First-principles data

Crystal, System, Method, Remark, abs(E_vac(top face) − E_vac(bottom face)) [eV]
vacuum-separated HfO2 (011) slab containing 8 cation layers and constructed from the monoclinic structure (space group P21/c), "37 Å² surface cell, 5 H2O added to each of the top and bottom faces", PBEsol on r2SCAN+rVV10 geometries, not checked against measurements; some molecules are loosely bound and turn easily; sensitive to the arrangement of H, 0.02